DFT results

Au/Ni(100), single adatom at a close-packed step by RPBE → adatom energy at the step bottom relative to the terrace -0.206 eV
one Pt adatom at the triangular-microfaceted B step of the Os(0001) surface by RPBE → adatom energy at the step bottom relative to the terrace -0.570 eV
Ta monomer at an A step (square microfacet) on Al(111) by r2SCAN+rVV10 (remark: the adatom is metastable, as it's lower once it enters or rearranges the surface) → adatom energy at the step bottom relative to the terrace -1.663 eV
one Nb adatom at the triangular-microfaceted B step of the Rh(111) surface by PBEsol (remark: the adatom is metastable, as it's lower once it enters or rearranges the surface) → adatom energy at the step bottom relative to the terrace -0.890 eV
one In adatom at the triangular-microfaceted B step of the Pd(111) surface by RPBE (remark: the slab's magnetism may be an artefact) → adatom energy at the step bottom relative to the terrace -0.537 eV
one Sn adatom at the triangular-microfaceted B step of the Pt(111) surface by RPBE → adatom energy at the step bottom relative to the terrace -0.330 eV
one Pd adatom at the triangular-microfaceted B step of the Ag(111) surface by PBEsol → adatom energy at the step bottom relative to the terrace -0.830 eV
one W adatom at the triangular-microfaceted B step of the Cu(111) surface by r2SCAN+rVV10 (remark: the adatom is metastable, as it's lower once it enters or rearranges the surface; functionals disagree on its spin) → adatom energy at the step bottom relative to the terrace -1.126 eV
Ti monomer at an A step (square microfacet) on Re(0001) by r2SCAN+rVV10 → adatom energy at the step bottom relative to the terrace -1.015 eV
Sb monomer at an A step (square microfacet) on Hf(0001) by r2SCAN+rVV10 (remark: the slab's magnetism may be an artefact) → adatom energy at the step bottom relative to the terrace -0.706 eV
a single W adatom at a close-packed step of Ir(100) by RPBE (remark: the adatom is metastable, as it's lower once it enters or rearranges the surface) → adatom energy at the step bottom relative to the terrace -0.209 eV
one Ni adatom at the triangular-microfaceted B step of the Mg(0001) surface by r2SCAN+rVV10 (remark: the adatom is metastable, as it's lower once it enters or rearranges the surface) → adatom energy at the step bottom relative to the terrace -0.966 eV